First-principles data

## C2 P1 Ta1 in R3m, (11-20) surface, 12.1 Å thick
PBEsol results
slab thickness between the outermost nuclei: 10.82 angstrom

## N2 Ta1 W1 in P3m1, (11-20) surface, 6.0 Å thick
LDA results
surface energy: 1.66 J/m²